Calculated properties

According to DFT-PBEsol, the band of the Si-H stretch of SiH bonded to Ge and two Si (one mode per cell) at the reacting site after the step SiH4(g) → SiH3* + H* (at two bonded surface atoms (bare Ge and bare Ge)) on otherwise H-covered Si(110) (1.3 nm² cell) (remark: not checked against measurements; the product may have lower forms) has an IR intensity per cell from the dynamic dipole normal to the surface of 5.2 km/mol.

According to r²SCAN+rVV10, the band of the bend of OH bonded to Si (mixed with the Si-O stretch of OH bonded to Si; motion of the slab's own bonds; 4 modes per cell) at the reacting site before the step O-H* + SiMe2(NMe2)2 → O-SiMe2(NMe2)* + HNMe2 on α-cristobalite SiO2(101) with 4.9 single silanols per nm² (1.6 nm² cell) (remark: not checked against measurements) has an IR intensity per cell from the dynamic dipole normal to the surface of 130 km/mol.